Computed values

When Sn3STe2 in #164 is calculated with PBEsol (remark: doubtful), the elastic stiffness c44 is 49.85 GPa, the Poisson's ratio (Voigt–Reuss–Hill average) is 0.252, the vL (polycrystal) is 3.811 km/s, the polycrystalline shear wave velocity is 2.195 km/s and the elastic-constant Debye temperature TD is 237.9 K.
When Zn6WTeN8 in Pm is calculated with PBE (remark: doubtful: it includes the strain energy of another functional's geometry), the ΔHf is 0.03 eV/atom.
We ran PBE on nitrogen substituting for oxygen (N_O) (site 3 of 4) in Ca3ZnCu2O6 in #10 (doped with 8.33% nitrogen) and found that its D(E) averaged from about 0.4 eV below to about 0.4 eV above EF is 0.267 states/eV per atom.
When Li substituting for Zn in Cd3ZnS3Se in Pm (1 in 4) is calculated with SevenNet-l3i5 (machine-learned potential), the substitution energy is -0.22 eV.
When ordered Hf0.5Zr2.5N4 in #166 is calculated with revPBE, the effective mass of electrons is 0.27 m_e.
We ran PBE+D3(BJ) on the (001) surface of tetragonal LiInO2 (film thickness 9.5 Å) (remark: doubtful: it includes the strain energy of another functional's geometry) and found that its surface formation energy is 1.07 J m-2.
When the (110) surface of MnFe in #123 (film thickness 8.6 Å) is calculated with BLYP (remark: doubtful: it includes the strain energy of another functional's geometry), the surface formation energy is 2.56 J m-2.
When the (11-20) surface of Na3YCl6 in #148 (film thickness 3.5 Å) is calculated with HSE06@PBE, the calculated bandgap energy is 5.76 eV.